Computed values

Within r2SCAN, a Ga atom (bonded to 4 O; 2.56 Å from the defect) at interstitial H (charge -1; as a hydroxyl; nearest metals Zn at 2.5 Å, Ga at 2.6 Å, Ga at 2.6 Å, Zn at 2.7 Å and In at 3.0 Å) in amorphous InGaZnO4 (remark: such values missed their lab check; a learned potential made the glass; it may ionize in a larger cell; metals trap two of the electrons, and in HSE06 such forms are almost never as stable as charge +1; includes a lasting rearrangement of the glass) is found to have a ⁷¹Ga quadrupolar coupling constant C_Q of 7.9 MHz and an EFG asymmetry parameter η of 0.47.